Relaxed structures from a DFT study of Cl on C's site at the C core of the basal 90° Shockley partial in SiC (P63mc)

They can include metastable forms and reference structures, such as a clean host or a free molecule. Learned potentials proposed many of the starting structures, and made any amorphous part.

The defect in the dipole's cell (C447ClSi448, charge +1), relaxed in r2SCAN:
896
Lattice="19.5527 -20.1928 -1.5565 17.7566 20.1928 1.5522 0 0 12.3107" pbc="T T T"
C 8.892 -5.511 -0.07
C 17.569 -17.965 -0.013
Si 19.357 -17.34 -0.007
C 19.444 -15.447 -0.009
Si 15.933 -14.796 -0.01
Si 21.23 -14.82 -0.007
C 15.967 -12.905 -0.01
C 21.277 -12.917 -0.009
Si 14.204 -12.278 -0.011
Si 19.506 -12.286 -0.009
Si 24.842 -12.296 -0.014
C 14.204 -10.404 -0.013
C 19.518 -10.394 -0.01
C 24.862 -10.389 -0.011
Si 12.429 -9.797 -0.016
Si 17.741 -9.767 -0.011
Si 28.43 -9.758 -0.01
Si 23.079 -9.749 -0.009
C 12.414 -7.922 -0.022
C 17.721 -7.873 -0.011
C 23.075 -7.84 -0.008
C 28.442 -7.83 -0.006
Si 8.884 -7.365 -0.039
Si 14.176 -7.294 -0.015
Si 19.491 -7.241 -0.009
Si 24.858 -7.195 -0.006
Si 30.234 -7.204 -0.015
C 14.138 -5.416 -0.014
C 19.439 -5.35 -0.009
C 24.83 -5.283 -0.002
C 30.261 -5.288 -0.02
Si 10.654 -4.915 -0.027
Si 5.406 -4.816 -0.025
Si 15.884 -4.756 -0.01
Si 21.205 -4.705 -0.009
Si 32.081 -4.688 -0.011
Si 26.619 -4.616 0.032
C 10.669 -3.079 -0.02
C 5.491 -2.926 -0.024
C 15.788 -2.863 -0.003
C 21.09 -2.81 -0.012
C 32.163 -2.784 -0.016
Si 14.011 -2.27 -0.005
Si 3.785 -2.238 0.008
Si 19.274 -2.199 -0.007
Si 24.645 -2.115 0.012
Si 30.374 -2.107 -0.028
C 13.814 -0.377 0.02
C 19.064 -0.313 -0.005
C 36.007 -0.303 -0.005
Si 12.04 0.203 0.049
C 26.565 -2.683 0.092
C 4.051 -0.341 0.07
Si 5.917 0.237 0.117
Si 27.17 0.537 0.371
Si 9.508 -0.173 1.129
C 8.072 -3.044 1.356
Si 25.08 0.535 1.404
Cl 8.963 2.061 1.423
C 20.216 -17.978 1.535
Si 22.019 -17.356 1.546
C 22.103 -15.46 1.532
C 16.8 -15.432 1.528
Si 18.576 -14.807 1.53
Si 23.894 -14.832 1.538
C 13.324 -12.884 1.528
C 18.619 -12.911 1.529
C 23.946 -12.924 1.526
Si 16.853 -12.282 1.528
Si 22.17 -12.287 1.53
C 11.548 -10.413 1.525
C 16.858 -10.399 1.527
C 22.186 -10.388 1.53
C 27.537 -10.406 1.528
Si 9.773 -9.813 1.522
Si 15.084 -9.781 1.526
Si 20.405 -9.759 1.53
Si 25.757 -9.748 1.53
C 9.766 -7.947 1.508
C 15.065 -7.898 1.524
C 20.39 -7.859 1.53
C 25.762 -7.827 1.532
Si 11.533 -7.338 1.524
Si 16.827 -7.261 1.528
Si 22.167 -7.222 1.531
Si 27.548 -7.184 1.537
C 6.255 -5.46 1.512
C 11.517 -5.474 1.526
C 16.777 -5.374 1.53
C 22.12 -5.328 1.532
C 27.557 -5.266 1.548
Si 8.028 -4.899 1.453
Si 13.258 -4.811 1.526
Si 18.533 -4.728 1.531
Si 23.894 -4.674 1.534
Si 29.385 -4.655 1.534
C 2.888 -2.869 1.539
C 13.198 -2.921 1.536
C 18.421 -2.834 1.533
C 23.778 -2.78 1.536
C 29.455 -2.759 1.534
Si 6.37 -2.361 1.519
Si 11.437 -2.381 1.522
Si 16.624 -2.222 1.539
Si 21.943 -2.174 1.532
Si 33.116 -2.173 1.527
C 21.697 -0.292 1.53
C 33.357 -0.281 1.501
Si 19.901 0.328 1.539
Si 35.156 0.337 1.525
Si 29.924 0.394 1.524
C 14.406 2.174 1.547
C 19.73 2.22 1.541
Si 16.179 2.823 1.544
Si 11.105 2.853 1.532
Si 21.474 2.866 1.539
Si 31.853 2.893 1.544
C 5.233 4.707 1.545
C 10.705 4.657 1.534
C 16.077 4.713 1.542
C 21.399 4.75 1.544
C 31.916 4.779 1.544
Si 7.033 5.331 1.524
Si 12.506 5.339 1.541
Si 17.848 5.358 1.542
Si 28.424 5.456 1.548
C 7.067 7.241 1.53
C 12.448 7.233 1.542
C 17.801 7.252 1.543
C 23.119 7.283 1.546
C 28.424 7.321 1.542
Si 10.652 7.859 1.544
Si 16.018 7.874 1.543
Si 21.343 7.888 1.543
Si 26.65 7.913 1.547
C 10.657 9.772 1.544
C 16.008 9.766 1.544
C 21.329 9.765 1.541
C 26.643 9.775 1.536
Si 14.231 10.405 1.545
Si 19.559 10.397 1.543
Si 24.867 10.379 1.538
C 24.866 12.248 1.532
C 14.252 12.309 1.548
C 19.572 12.288 1.544
Si 16.041 12.931 1.547
Si 21.346 12.898 1.54
C 16.096 14.824 1.549
C 21.389 14.781 1.541
Si 17.891 15.451 1.548
Si 27.662 -2.092 1.608
C 11.228 -0.479 1.581
C 1.34 -0.315 1.551
C 16.406 -0.335 1.556
Si 3.143 0.309 1.57
Si 14.597 0.277 1.58
C 3.326 2.201 1.55
C 30.079 2.287 1.559
C 24.91 2.387 1.551
Si 5.135 2.811 1.554
Si 26.662 2.991 1.602
C 26.664 4.846 1.573
Si 23.149 5.404 1.55
C 18.004 17.347 1.554
Si 16.254 17.995 1.552
C 6.758 -0.517 1.749
C 28.154 -0.24 1.737
C 8.286 -0.541 2.438
Si 8.813 -2.397 2.909
Si 8.883 -7.35 3.043
C 8.881 -5.486 3.017
Si 10.624 -4.853 3.048
Si 24.685 -2.119 3.045
C 24.412 -0.236 3.001
C 30.817 -0.249 3.015
Si 22.558 0.36 3.049
C 7.944 4.735 3.036
C 17.564 -17.964 3.067
Si 19.352 -17.34 3.072
C 19.442 -15.446 3.07
Si 15.944 -14.783 3.068
Si 21.229 -14.818 3.072
C 15.974 -12.898 3.068
C 21.276 -12.915 3.069
Si 14.206 -12.28 3.068
Si 19.505 -12.286 3.069
Si 24.846 -12.297 3.069
C 14.206 -10.407 3.066
C 19.517 -10.393 3.069
C 24.86 -10.387 3.069
Si 12.432 -9.801 3.063
Si 17.74 -9.768 3.067
Si 28.43 -9.755 3.069
Si 23.079 -9.748 3.069
C 12.421 -7.932 3.058
C 17.72 -7.875 3.067
C 23.074 -7.839 3.07
C 28.442 -7.827 3.076
Si 14.178 -7.294 3.063
Si 19.49 -7.241 3.069
Si 24.858 -7.195 3.07
Si 30.234 -7.203 3.077
C 14.141 -5.416 3.064
C 19.437 -5.352 3.07
C 24.832 -5.286 3.07
C 30.263 -5.288 3.085
Si 5.408 -4.819 3.062
Si 15.883 -4.754 3.069
Si 21.203 -4.707 3.07
Si 32.088 -4.696 3.075
Si 26.623 -4.618 3.077
C 10.585 -2.953 3.05
C 5.499 -2.936 3.067
C 15.782 -2.858 3.076
C 21.084 -2.815 3.07
C 32.182 -2.802 3.079
C 26.573 -2.687 3.079
Si 13.999 -2.261 3.085
Si 3.78 -2.246 3.079
Si 19.271 -2.2 3.073
Si 30.412 -2.111 3.07
C 13.717 -0.374 3.135
C 3.967 -0.349 3.11
C 19.053 -0.316 3.072
C 35.996 -0.302 3.075
Si 5.749 0.245 3.143
Si 0.496 0.324 3.095
Si 17.26 0.309 3.085
Si 32.56 0.361 3.052
C 5.955 2.127 3.079
C 11.705 2.103 3.101
C 17.08 2.203 3.082
C 22.356 2.247 3.081
C 32.704 2.254 3.077
C 27.524 2.376 3.148
Si 13.511 2.788 3.101
Si 18.836 2.844 3.079
Si 24.073 2.93 3.101
Si 34.477 2.871 3.077
Si 29.274 2.998 3.093
C 13.391 4.683 3.085
C 18.746 4.731 3.081
C 24.031 4.801 3.1
C 29.297 4.85 3.083
Si 9.751 5.292 3.079
Si 15.173 5.342 3.085
Si 20.506 5.375 3.082
Si 25.783 5.444 3.107
Si 31.067 5.434 3.082
C 9.759 7.212 3.079
C 15.126 7.241 3.082
C 20.465 7.263 3.082
C 25.769 7.31 3.09
Si 7.966 7.865 3.085
Si 13.338 7.867 3.087
Si 18.687 7.88 3.082
Si 23.994 7.902 3.085
Si 29.309 7.915 3.082
C 13.333 9.769 3.085
C 18.673 9.766 3.082
C 23.983 9.769 3.078
Si 11.553 10.423 3.084
Si 16.9 10.401 3.083
Si 22.211 10.389 3.08
C 11.569 12.344 3.086
C 16.919 12.298 3.085
C 22.216 12.27 3.078
Si 18.7 12.919 3.083
Si 23.989 12.862 3.071
Si 13.367 12.953 3.085
C 18.754 14.809 3.086
C 13.412 14.852 3.086
Si 20.537 15.428 3.083
Si 15.221 15.468 3.087
C 15.327 17.366 3.088
Si 18.908 17.981 3.094
Si 11.852 0.19 3.198
Si 27.874 0.564 3.443
Si 7.532 3.013 3.594
Si 8.359 0.228 4.277
C 8.059 -3.012 4.493
Si 29.967 0.54 4.473
C 8.829 2.062 4.508
C 20.208 -17.976 4.614
Si 22.006 -17.352 4.618
C 22.097 -15.457 4.615
C 16.796 -15.435 4.607
Si 18.574 -14.808 4.609
Si 23.888 -14.828 4.608
C 13.32 -12.891 4.607
C 18.618 -12.911 4.608
C 23.941 -12.921 4.61
Si 16.853 -12.282 4.608
Si 22.168 -12.286 4.608
C 11.549 -10.413 4.602
C 16.858 -10.398 4.607
C 22.185 -10.387 4.608
C 27.538 -10.399 4.607
Si 9.773 -9.814 4.597
Si 15.084 -9.779 4.605
Si 20.405 -9.757 4.607
Si 25.757 -9.744 4.607
C 9.767 -7.949 4.582
C 15.064 -7.895 4.604
C 20.392 -7.857 4.608
C 25.76 -7.823 4.61
Si 11.531 -7.332 4.588
Si 16.826 -7.259 4.606
Si 22.169 -7.219 4.608
Si 27.544 -7.174 4.615
C 6.258 -5.462 4.593
C 11.513 -5.465 4.58
C 16.776 -5.373 4.608
C 22.127 -5.322 4.609
C 27.535 -5.241 4.627
Si 8.021 -4.878 4.554
Si 13.256 -4.809 4.601
Si 18.531 -4.728 4.609
Si 23.905 -4.666 4.608
Si 29.339 -4.603 4.61
C 2.89 -2.866 4.618
C 13.192 -2.926 4.608
C 18.418 -2.834 4.612
C 23.812 -2.764 4.599
C 29.337 -2.63 4.606
Si 11.428 -2.38 4.624
Si 6.378 -2.293 4.602
Si 16.623 -2.221 4.616
Si 21.955 -2.172 4.603
Si 33.126 -2.174 4.609
C 1.354 -0.316 4.641
C 16.415 -0.334 4.622
C 21.697 -0.292 4.579
C 33.357 -0.282 4.607
Si 14.613 0.28 4.641
Si 19.9 0.328 4.601
Si 35.154 0.338 4.618
Si 25.12 0.387 4.6
C 14.416 2.176 4.631
C 19.725 2.22 4.616
C 24.958 2.285 4.632
C 30.137 2.39 4.622
Si 10.676 2.69 4.604
Si 16.18 2.826 4.624
Si 21.468 2.866 4.617
Si 31.886 2.936 4.618
C 10.652 4.62 4.613
C 5.206 4.725 4.633
C 16.08 4.714 4.621
C 21.396 4.751 4.621
C 26.661 4.833 4.649
C 31.936 4.808 4.619
Si 7.029 5.299 4.633
Si 12.455 5.3 4.621
Si 17.849 5.359 4.621
Si 23.143 5.417 4.627
Si 28.424 5.445 4.631
C 7.065 7.243 4.626
C 12.437 7.216 4.619
C 17.802 7.253 4.621
C 23.115 7.291 4.623
C 28.424 7.314 4.623
Si 10.653 7.863 4.619
Si 16.018 7.873 4.622
Si 21.341 7.891 4.621
Si 26.651 7.911 4.625
C 10.658 9.777 4.621
C 16.008 9.766 4.622
C 21.327 9.768 4.619
C 26.643 9.773 4.614
Si 14.231 10.407 4.623
Si 19.558 10.398 4.621
Si 24.868 10.381 4.616
C 14.251 12.312 4.624
C 19.571 12.288 4.621
C 24.867 12.253 4.61
Si 16.041 12.932 4.624
Si 21.346 12.898 4.619
C 16.096 14.826 4.625
C 21.389 14.781 4.619
Si 17.891 15.452 4.625
C 18.003 17.35 4.631
Si 16.25 17.996 4.63
Si 27.381 -2.064 4.674
C 6.61 -0.39 4.673
Si 3.168 0.31 4.67
C 3.33 2.198 4.652
Si 5.172 2.815 4.667
Si 26.668 2.972 4.675
C 11.04 -0.546 4.828
C 26.894 -0.233 4.799
C 9.497 -0.556 5.494
Si 8.981 -2.387 5.963
C 17.565 -17.965 6.144
Si 19.351 -17.339 6.149
C 19.44 -15.446 6.15
Si 15.933 -14.796 6.146
Si 21.224 -14.818 6.149
C 15.967 -12.905 6.145
C 21.274 -12.915 6.148
Si 14.203 -12.278 6.144
Si 19.504 -12.285 6.147
Si 24.842 -12.294 6.143
C 14.203 -10.404 6.142
C 19.517 -10.393 6.146
C 24.862 -10.386 6.146
Si 12.429 -9.796 6.14
Si 17.74 -9.766 6.145
Si 28.432 -9.752 6.143
Si 23.079 -9.748 6.146
C 12.414 -7.921 6.134
C 17.721 -7.873 6.145
C 23.075 -7.839 6.148
C 28.443 -7.826 6.15
Si 8.884 -7.359 6.117
Si 14.174 -7.289 6.142
Si 19.491 -7.24 6.146
Si 24.857 -7.193 6.149
Si 30.235 -7.202 6.141
C 8.893 -5.508 6.088
C 14.135 -5.41 6.144
C 19.439 -5.35 6.147
C 30.261 -5.287 6.136
Si 10.648 -4.895 6.133
Si 5.408 -4.811 6.13
Si 15.88 -4.753 6.147
Si 21.205 -4.705 6.147
Si 32.081 -4.688 6.145
C 10.657 -3.062 6.141
C 5.493 -2.921 6.13
C 21.09 -2.81 6.144
C 32.163 -2.784 6.139
Si 19.273 -2.199 6.149
Si 30.374 -2.107 6.127
C 24.235 -0.261 6.104
C 30.639 -0.217 6.08
Si 22.494 0.351 6.129
Si 32.492 0.371 6.125
C 11.688 2.118 6.137
Si 7.894 2.764 6.064
C 24.83 -5.283 6.153
Si 26.62 -4.616 6.188
C 15.78 -2.86 6.154
C 26.565 -2.683 6.247
Si 13.998 -2.26 6.155
Si 3.787 -2.235 6.161
Si 24.645 -2.115 6.168
C 13.792 -0.37 6.179
C 4.053 -0.346 6.222
C 19.062 -0.313 6.151
C 36.006 -0.304 6.151
Si 12 0.226 6.222
Si 0.49 0.326 6.168
Si 17.253 0.309 6.165
C 6.059 2.131 6.211
C 17.077 2.202 6.164
C 22.348 2.246 6.151
C 32.691 2.256 6.156
C 27.513 2.354 6.227
Si 13.468 2.796 6.155
Si 18.834 2.841 6.159
Si 24.068 2.934 6.154
Si 29.266 2.946 6.176
Si 34.471 2.868 6.159
C 7.965 4.684 6.166
C 13.385 4.687 6.156
C 18.745 4.729 6.16
C 24.028 4.803 6.158
C 29.29 4.819 6.169
Si 9.752 5.299 6.16
Si 15.165 5.34 6.157
Si 20.505 5.374 6.16
Si 25.783 5.442 6.18
Si 31.06 5.423 6.16
C 9.758 7.221 6.155
C 15.125 7.24 6.158
C 20.465 7.263 6.16
C 25.769 7.309 6.166
Si 7.969 7.877 6.154
Si 13.336 7.862 6.158
Si 18.686 7.88 6.16
Si 23.994 7.902 6.162
Si 29.309 7.916 6.159
C 13.334 9.765 6.16
C 18.673 9.766 6.16
C 23.983 9.77 6.156
Si 11.555 10.418 6.161
Si 16.9 10.401 6.161
Si 22.211 10.39 6.157
C 11.575 12.333 6.165
C 16.919 12.298 6.162
C 22.217 12.27 6.156
Si 18.699 12.92 6.161
Si 23.99 12.863 6.15
Si 13.369 12.95 6.165
C 13.418 14.848 6.168
C 18.753 14.81 6.163
Si 20.537 15.43 6.161
Si 15.224 15.467 6.166
C 15.334 17.364 6.169
Si 18.91 17.982 6.174
Si 5.924 0.249 6.276
Si 27.17 0.537 6.526
Si 9.405 0.215 7.345
C 8.075 -3.029 7.508
Si 8.03 -4.881 7.606
Si 25.08 0.535 7.559
C 8.956 2.105 7.558
C 20.212 -17.978 7.69
Si 22.011 -17.355 7.687
C 22.104 -15.46 7.688
C 16.798 -15.432 7.685
Si 18.573 -14.806 7.686
Si 23.898 -14.837 7.675
C 13.323 -12.884 7.683
C 18.617 -12.91 7.685
C 23.944 -12.929 7.682
Si 16.852 -12.282 7.683
Si 22.168 -12.288 7.684
C 11.548 -10.413 7.68
C 16.858 -10.398 7.682
C 22.187 -10.389 7.685
C 27.539 -10.4 7.683
Si 9.773 -9.813 7.677
Si 15.084 -9.78 7.681
Si 20.405 -9.759 7.685
Si 25.757 -9.746 7.684
C 9.766 -7.947 7.663
C 15.065 -7.896 7.679
C 20.391 -7.859 7.685
C 25.762 -7.826 7.688
Si 11.532 -7.333 7.678
Si 16.826 -7.259 7.683
Si 22.167 -7.222 7.686
Si 27.549 -7.183 7.693
C 6.258 -5.455 7.666
C 11.513 -5.469 7.68
C 16.776 -5.373 7.685
C 22.12 -5.328 7.687
C 27.557 -5.265 7.704
Si 13.247 -4.794 7.681
Si 18.531 -4.727 7.686
Si 23.894 -4.673 7.69
Si 29.385 -4.654 7.689
C 2.889 -2.869 7.693
C 13.173 -2.901 7.692
C 18.418 -2.833 7.688
C 23.778 -2.78 7.691
C 29.455 -2.758 7.689
Si 6.373 -2.358 7.675
Si 11.403 -2.317 7.675
Si 16.619 -2.22 7.693
Si 21.944 -2.174 7.688
Si 33.115 -2.173 7.683
C 11.157 -0.425 7.739
C 1.341 -0.315 7.706
C 16.399 -0.333 7.71
C 21.697 -0.292 7.685
C 33.356 -0.281 7.657
Si 3.145 0.307 7.719
Si 14.582 0.282 7.732
Si 19.902 0.328 7.694
Si 35.155 0.337 7.68
Si 29.924 0.394 7.68
C 3.329 2.2 7.712
C 14.386 2.175 7.703
C 19.731 2.22 7.695
C 30.079 2.287 7.714
C 24.911 2.386 7.706
Si 5.151 2.799 7.705
Si 10.742 2.761 7.665
Si 16.162 2.822 7.699
Si 21.475 2.866 7.694
Si 31.852 2.893 7.7
C 5.235 4.706 7.696
C 10.692 4.661 7.69
C 16.071 4.711 7.697
C 21.399 4.75 7.699
C 26.664 4.846 7.728
C 31.916 4.779 7.699
Si 7.047 5.33 7.675
Si 12.472 5.317 7.696
Si 17.844 5.356 7.697
Si 23.149 5.404 7.706
Si 28.424 5.456 7.703
C 7.067 7.247 7.694
C 12.444 7.226 7.698
C 17.8 7.251 7.698
C 23.119 7.283 7.701
C 28.424 7.321 7.697
Si 10.654 7.861 7.695
Si 16.016 7.872 7.698
Si 21.344 7.888 7.699
Si 26.65 7.913 7.702
C 10.658 9.776 7.701
C 16.007 9.765 7.7
C 21.329 9.766 7.697
C 26.643 9.775 7.692
Si 14.23 10.404 7.7
Si 19.559 10.397 7.698
Si 24.867 10.381 7.694
C 14.252 12.309 7.703
C 19.573 12.288 7.699
C 24.866 12.25 7.688
Si 16.04 12.931 7.702
Si 21.347 12.899 7.696
C 16.096 14.824 7.704
C 21.39 14.783 7.696
Si 17.891 15.451 7.704
C 18.004 17.347 7.71
Si 16.254 17.995 7.707
Si 27.662 -2.092 7.763
Si 26.662 2.991 7.757
C 6.748 -0.523 7.912
C 28.154 -0.239 7.893
C 8.282 -0.53 8.619
Si 8.814 -2.366 9.047
Si 7.923 2.726 9.088
C 17.563 -17.964 9.222
Si 19.35 -17.339 9.226
C 19.442 -15.446 9.225
Si 15.943 -14.782 9.224
Si 21.228 -14.816 9.225
C 15.973 -12.898 9.224
C 21.275 -12.915 9.224
Si 14.206 -12.28 9.224
Si 19.504 -12.285 9.224
Si 24.842 -12.299 9.218
C 14.206 -10.407 9.221
C 19.517 -10.394 9.224
C 24.864 -10.392 9.223
Si 12.432 -9.801 9.217
Si 17.74 -9.768 9.222
Si 23.08 -9.75 9.224
Si 28.432 -9.754 9.224
C 12.421 -7.932 9.211
C 17.721 -7.875 9.222
C 23.076 -7.841 9.225
C 28.442 -7.828 9.232
Si 8.884 -7.349 9.196
Si 14.177 -7.291 9.215
Si 19.49 -7.242 9.224
Si 24.858 -7.195 9.226
Si 30.235 -7.203 9.233
C 8.882 -5.486 9.168
C 14.139 -5.412 9.215
C 19.437 -5.352 9.225
C 24.833 -5.286 9.226
C 30.263 -5.288 9.241
Si 5.407 -4.82 9.215
Si 10.622 -4.844 9.198
Si 15.881 -4.751 9.223
Si 21.203 -4.707 9.225
Si 32.088 -4.696 9.23
Si 26.623 -4.618 9.232
C 5.495 -2.94 9.222
C 10.58 -2.944 9.206
C 15.778 -2.856 9.229
C 21.084 -2.815 9.225
C 32.182 -2.802 9.234
C 26.573 -2.687 9.235
Si 13.992 -2.255 9.233
Si 3.781 -2.247 9.232
Si 19.271 -2.2 9.227
Si 24.685 -2.118 9.2
Si 30.412 -2.111 9.226
C 19.053 -0.316 9.225
C 35.996 -0.302 9.231
C 24.412 -0.236 9.156
C 30.817 -0.25 9.171
Si 0.496 0.323 9.248
Si 17.26 0.31 9.236
Si 22.559 0.36 9.204
Si 32.559 0.36 9.208
C 6.052 2.135 9.225
C 11.661 2.115 9.242
C 17.08 2.203 9.232
C 22.357 2.247 9.236
C 32.702 2.254 9.233
Si 13.46 2.783 9.239
Si 18.835 2.844 9.231
Si 34.474 2.871 9.234
Si 29.274 2.998 9.248
C 7.945 4.647 9.189
C 13.382 4.679 9.237
C 18.746 4.731 9.234
C 29.297 4.85 9.238
Si 9.752 5.286 9.215
Si 15.164 5.337 9.237
Si 20.505 5.375 9.236
Si 31.066 5.434 9.238
C 9.754 7.21 9.234
C 15.123 7.238 9.238
C 20.465 7.263 9.237
C 25.769 7.31 9.245
Si 7.973 7.877 9.227
Si 13.335 7.863 9.237
Si 18.686 7.88 9.236
Si 23.994 7.903 9.24
Si 29.309 7.915 9.237
C 13.332 9.767 9.24
C 18.673 9.766 9.236
C 23.983 9.77 9.233
Si 11.553 10.422 9.239
Si 16.9 10.401 9.238
Si 22.211 10.39 9.235
C 11.569 12.344 9.243
C 16.919 12.298 9.24
C 22.217 12.271 9.234
Si 18.7 12.919 9.238
Si 23.99 12.867 9.226
Si 13.367 12.953 9.241
C 18.754 14.809 9.241
C 13.412 14.851 9.241
Si 20.537 15.428 9.237
Si 15.221 15.468 9.242
C 15.327 17.366 9.244
Si 18.909 17.981 9.248
C 13.709 -0.37 9.29
C 3.969 -0.347 9.264
Si 5.756 0.242 9.291
Si 11.837 0.213 9.324
C 27.524 2.376 9.303
Si 24.073 2.93 9.256
C 24.031 4.801 9.255
Si 25.783 5.444 9.262
Si 27.874 0.564 9.598
Si 8.324 0.197 10.43
C 8.052 -3.023 10.631
Si 29.967 0.54 10.628
C 8.778 2.077 10.649
C 9.767 -7.949 10.735
Si 11.532 -7.335 10.74
C 6.255 -5.466 10.748
C 11.515 -5.469 10.73
Si 8.017 -4.889 10.7
C 21.698 -0.293 10.734
Si 10.691 2.698 10.745
Si 7.034 5.327 10.722
C 20.214 -17.976 10.762
Si 22.011 -17.351 10.77
C 22.106 -15.458 10.762
C 16.797 -15.434 10.763
Si 18.574 -14.808 10.765
Si 23.9 -14.837 10.758
C 13.32 -12.891 10.762
C 18.618 -12.912 10.764
C 23.945 -12.93 10.757
Si 16.852 -12.282 10.763
Si 22.169 -12.289 10.762
C 11.549 -10.413 10.757
C 16.858 -10.398 10.762
C 22.187 -10.389 10.763
C 27.538 -10.407 10.759
Si 9.773 -9.814 10.751
Si 15.084 -9.779 10.759
Si 20.406 -9.758 10.762
Si 25.757 -9.747 10.762
C 15.064 -7.895 10.756
C 20.393 -7.858 10.763
C 25.761 -7.826 10.765
Si 16.827 -7.26 10.76
Si 22.17 -7.22 10.764
Si 27.544 -7.175 10.771
C 16.776 -5.374 10.761
C 22.127 -5.323 10.764
C 27.535 -5.242 10.782
Si 13.258 -4.812 10.754
Si 18.532 -4.728 10.764
Si 23.905 -4.667 10.763
Si 29.339 -4.603 10.766
C 2.891 -2.863 10.774
C 13.197 -2.929 10.763
C 18.419 -2.835 10.766
C 23.812 -2.765 10.754
C 29.337 -2.631 10.761
Si 11.436 -2.388 10.768
Si 6.37 -2.306 10.757
Si 16.625 -2.222 10.767
Si 21.955 -2.172 10.757
Si 33.126 -2.174 10.765
Si 27.381 -2.064 10.83
C 6.594 -0.405 10.84
C 1.355 -0.316 10.796
C 16.419 -0.334 10.774
C 33.357 -0.283 10.763
Si 3.167 0.3 10.818
Si 14.619 0.28 10.784
Si 19.9 0.328 10.755
Si 35.154 0.338 10.773
Si 25.12 0.387 10.755
C 3.337 2.193 10.787
C 14.42 2.175 10.764
C 19.726 2.22 10.769
C 24.958 2.285 10.788
C 30.136 2.39 10.777
Si 5.146 2.8 10.755
Si 16.183 2.826 10.769
Si 21.468 2.866 10.771
Si 31.886 2.936 10.774
Si 26.668 2.972 10.831
C 10.656 4.618 10.768
C 5.235 4.701 10.771
C 16.081 4.714 10.773
C 21.396 4.751 10.775
C 26.661 4.833 10.804
C 31.935 4.808 10.775
Si 12.462 5.3 10.769
Si 17.85 5.359 10.773
Si 23.143 5.417 10.782
Si 28.424 5.446 10.786
C 7.072 7.237 10.763
C 12.436 7.215 10.776
C 17.802 7.253 10.775
C 23.115 7.291 10.778
C 28.424 7.314 10.778
Si 10.651 7.857 10.772
Si 16.019 7.874 10.774
Si 21.341 7.891 10.776
Si 26.651 7.911 10.781
C 10.657 9.772 10.778
C 16.008 9.766 10.776
C 21.327 9.768 10.774
C 26.643 9.773 10.769
Si 14.231 10.407 10.776
Si 19.558 10.398 10.775
Si 24.868 10.382 10.77
C 14.252 12.312 10.779
C 19.571 12.287 10.776
C 24.867 12.254 10.764
Si 16.041 12.932 10.779
Si 21.345 12.897 10.773
C 16.096 14.826 10.78
C 21.388 14.78 10.774
Si 17.891 15.452 10.78
C 18.003 17.35 10.786
Si 16.25 17.995 10.785
C 11.053 -0.552 10.978
C 26.894 -0.233 10.955
C 9.524 -0.584 11.607
Si 7.717 2.856 11.961
Si 8.975 -2.471 12.102
C 30.64 -0.217 12.235
C 24.235 -0.261 12.259
Si 0.491 0.325 12.323
Si 17.256 0.309 12.317
Si 22.493 0.351 12.284
Si 32.493 0.371 12.28
C 6.042 2.148 12.327
C 11.734 2.106 12.28
C 17.079 2.202 12.314
C 22.347 2.246 12.306
C 32.692 2.256 12.311
Si 13.526 2.799 12.29
Si 18.837 2.842 12.312
Si 24.067 2.934 12.309
Si 29.265 2.946 12.331
Si 34.472 2.868 12.315
C 7.939 4.665 12.28
C 13.397 4.689 12.308
C 18.746 4.729 12.314
C 24.028 4.803 12.314
C 29.29 4.819 12.324
Si 9.761 5.286 12.296
Si 15.178 5.345 12.309
Si 20.506 5.374 12.315
Si 25.783 5.442 12.336
Si 31.06 5.423 12.316
C 9.755 7.203 12.314
C 15.128 7.242 12.313
C 20.465 7.263 12.315
C 25.769 7.309 12.322
Si 7.97 7.872 12.31
Si 13.339 7.866 12.309
Si 18.687 7.88 12.315
Si 23.994 7.902 12.317
Si 29.309 7.916 12.314
C 13.335 9.766 12.314
C 18.673 9.766 12.315
C 23.983 9.769 12.311
Si 11.555 10.417 12.316
Si 16.9 10.401 12.315
Si 22.211 10.389 12.312
C 11.575 12.332 12.32
C 16.919 12.299 12.317
C 22.216 12.269 12.311
Si 13.369 12.95 12.32
Si 18.7 12.92 12.316
Si 23.989 12.859 12.305
C 13.418 14.848 12.323
C 18.753 14.81 12.318
Si 20.537 15.43 12.316
Si 15.224 15.467 12.321
C 15.334 17.364 12.324
Si 18.909 17.981 12.329
C 27.512 2.354 12.382
